Computed values

rutile CrO2
functional: rev-vdW-DF2+U
magnetic moment per atom: 0.67 μB/atom
lab value: saturation moment per atom = 0.69 μB (0 K)